First-principles data

rev-vdW-DF2//r²SCAN+rVV10 run on BH3 adsorbed on α-cristobalite SiO2(101) with 2.4 OSiMe3 and 2.4 OH per nm², coverage 0.61 per nm², intact (remark: not checked against measurements; distant slab atoms move, so it may depend on the cell's size; one of several forms of this termination; at best metastable, as a reacted form is lower in r2SCAN+rVV10) finished: adsorption energy with respect to 1/2 B2H6(g) = 0.24 eV
rev-vdW-DF2//r²SCAN+rVV10 run on AlCl3 adsorbed on bare Ge(100), with buckled dimers (p(2×2)), coverage 0.78 per nm², intact (remark: the same calculation in r2SCAN+rVV10 missed its lab check) finished: adsorption energy with respect to 1/2 Al2Cl6(g) = -0.92 eV
RPBE-D3//r²SCAN+rVV10 run on AlCl3 adsorbed at the bare (-111) face of monoclinic HfO2, coverage 0.76 per nm², intact (remark: not checked against measurements) finished: adsorption energy with respect to 1/2 Al2Cl6(g) = -2.36 eV
rev-vdW-DF2//r²SCAN+rVV10 run on H/GaN(0001), reaction AlCH3(g) → AlCH3* (adsorption of a growth species), H on three top atoms in four, 1.05 nm² cell (remark: not checked against measurements) finished: adsorption energy E_ads (negative if bound) = -2.63 eV